Simulation summary

1. a-InGaZnO4 cooled at a rate of 270 × 10¹² K/s, Ga atom (bonded to 4 O at 1.80 to 1.92 Å), defect-free, quenched sample 3: LAK on r²SCAN geometries (remark: such values missed their lab check; a learned potential made the glass) quadrupole coupling C_Q of ⁷¹Ga 19.8 MHz
2. amorphous indium-gallium oxide (1:5 In:Ga), Ga atom (bonded to 4 O; 2.65 Å from the defect) at an O vacancy (charge +2; the missing O was bonded to 3 Ga; nearest metals Ga at 2.1 Å, Ga at 2.6 Å, Ga at 2.7 Å, Ga at 3.1 Å and Ga at 3.4 Å): LAK on r²SCAN geometries (remark: such values missed their lab check; a learned potential made the glass; includes a lasting rearrangement of the glass) quadrupole coupling C_Q of ⁷¹Ga 14.5 MHz
3. Ga2O3 in the amorphous phase, Ga atom (bonded to 5 O at 1.89 to 1.99 Å), defect-free, quenched sample 3: r²SCAN with semicore states (remark: such values missed their lab check; a learned potential made the glass) quadrupole coupling C_Q of ⁷¹Ga 31.6 MHz
4. amorphous In-Ga-Zn oxide (In:Ga:Zn = 1:3:2), Ga atom (bonded to 4 O; 3.56 Å from the defect) at an O vacancy holding one H (charge -1; as H on metal; the missing O was bonded to 1 In, 1 Ga and 1 Zn; nearest metals Zn at 1.5 Å, Ga at 1.6 Å, In at 2.4 Å, Ga at 3.1 Å and Zn at 3.3 Å): LAK on r²SCAN geometries (remark: such values missed their lab check; a learned potential made the glass; the structure isn't a minimum in HSE06; metals trap two of the electrons, and in HSE06 such forms are almost never as stable as charge +1) quadrupole coupling C_Q of ⁷¹Ga -8.2 MHz
5. In-Ga-Zn oxide (amorphous, 4:2:3 metal atomic ratio), Ga atom (bonded to 4 O; 3.95 Å from the defect) at an O vacancy holding two H (charge 0; as two H on metals; the missing O was bonded to 3 In; nearest metals In at 2.0 Å, In at 2.2 Å, In at 2.3 Å, Ga at 3.0 Å and Zn at 3.1 Å): HSE06 on r²SCAN geometries (remark: such values missed their lab check; a learned potential made the glass) quadrupole coupling C_Q of ⁷¹Ga 22.5 MHz
6. In-Ga-Zn oxide (amorphous, 3:1:1 metal atomic ratio), Ga atom (bonded to 4 O; 2.72 Å from the defect) at an O vacancy (charge +2; the missing O was bonded to 2 In, 1 Ga and 1 Zn; nearest metals Zn at 2.1 Å, In at 2.5 Å, In at 2.5 Å, Ga at 2.7 Å and In at 3.5 Å): LAK on r²SCAN geometries (remark: such values missed their lab check; a learned potential made the glass; includes a lasting rearrangement of the glass) quadrupole coupling C_Q of ⁷¹Ga 22.2 MHz
7. amorphous indium-gallium oxide (1:1 In:Ga), Ga atom (bonded to 4 O at 1.80 to 1.90 Å), defect-free, quenched sample 4: r²SCAN with semicore states (remark: such values missed their lab check; a learned potential made the glass) quadrupole coupling C_Q of ⁷¹Ga 23.9 MHz
8. In-Ga-Zn oxide (amorphous, 2:1:1 metal atomic ratio), Ga atom (bonded to 5 O; to 4 O without the defect; 3.51 Å from the defect) at an O vacancy holding one H (charge +1; as H on metal; the missing O was bonded to 1 Ga and 2 Zn; nearest metals Ga at 1.9 Å, Zn at 2.0 Å, Zn at 2.8 Å, Zn at 3.0 Å and Zn at 3.3 Å): r2SCAN (remark: such values missed their lab check; a learned potential made the glass; the sign means little, as η is near 1) quadrupole coupling C_Q of ⁷¹Ga 12.8 MHz, field-gradient asymmetry η 0.99